Compound	Case	Theory	Remark	IR intensity per cell from the dynamic dipole normal to the surface [km/mol]
hydroxylated (101) face of α-cristobalite SiO2 with 4.9 OH nm⁻² present as single silanols	band of the rock of CH3 bonded to N (the 2nd highest in wavenumber of 4 such; one mode per cell) at the reacting site after the step Hf-O-H* + SiH(NMe2)3 → Hf-O-SiH(NMe2)2* + HNMe2 (earlier: HfCl4 binds at O-H and loses Cl as HCl, then H2O replaces the grafted group's Cl with OH, releasing HCl (three times)), 1.6 nm² cell	PBEsol	not checked against measurements; the product may have lower forms	7.3
otherwise H-terminated Si(001)-2×1	band of the twist of SiH2 bonded to two Si (mixed with the rock of SiH3 bonded to Si; wag of SiH2 bonded to two Si; one mode per cell) at the reacting site after the step Si2H6(g) → Si2H5* + H* (at the two atoms of one dimer (bare Si and bare Si)), 2.4 nm² cell	r2SCAN+rVV10	not checked against measurements; the product may have lower forms	5.3
bare (-111) surface of monoclinic HfO2	band of the skeletal bend at N bonded to two C and Hf (mixed with the Hf-N stretch of N bonded to two C and Hf; rock of CH3 bonded to N; the higher in wavenumber of 2 such; one mode per cell) at the reacting site after the step SiMe2(NMe2)2 → SiMe2(NMe2)* + NMe2*, 1.3 nm² cell	rev-vdW-DF2	not checked against measurements; the product may have lower forms	12
β-Si3N4(0001) with 6.0 NH2/nm² and 6.0 NH/nm²	band of the Si-N stretch of NH2 bonded to Hf and Si (4 modes per cell) at the reacting site after the step N-H* + Hf(OMe)4 → N-Hf(OMe)3* + MeOH, 1.5 nm² cell	rev-vdW-DF2	not checked against measurements; the product may have lower forms	230